Computed values

PBEsol ΔSCF on r²SCAN+rVV10 geometries gives a surface Zn atom (bonded to 4 O; 1.1 Å below the adsorbate-free surface's top heavy atom; one of 3 alike) beside reacted AlCl3 (split into AlCl2 (on O and Zn) and Cl (on Zn)) on hydroxylated wz-ZnO(0001) (5.6 μ-OH nm⁻²) (coverage 0.92 per nm²) (remark: its lab check passed, but had no case like this; the slab has an unscreened polarization field; the slab's own field lowers the top's lines by roughly 0.2 eV against the substrate's; other products may be lower) an E_B(Zn 2p3/2) − E_B(substrate Zn 2p3/2) of 0.37 eV.